Computed values

Task: estimate the B2GP-PLYP-D3(BJ)//ωB97X-D3(BJ) result for gaseous OsF4 (name: osmium tetrafluoride) (remark: a ground state's spin is unsure).
Answer: ΔE(quintet → triplet) excluding zero-point energy 0.06 eV

Q: What does r²SCAN+rVV10 give for anatase-type TiO₂ doped with 1 Ti-site Be and 2 O-site F per 16 formula units (most favorable arrangement found, P1 symmetry, no external stress, a ≤ b in the ideal anatase frame) (remark: this method missed its lab check; the cell is polar, so this may be a frozen ferroelectric's response)?
A: The soft-mode frequency (E ∥ a) is 237 cm-1, the soft-mode frequency ωs in the b direction is 260 cm-1, the c-axis soft-mode frequency is 339 cm-1, the relative contribution of the soft mode to the lattice dielectric constant along a is 0.15, the b-axis soft-mode contribution normalized to the b-axis ionic dielectric constant is 0.20 and the soft-mode dielectric strength normalised to the sum over all polar phonons (E ∥ c) is 0.14.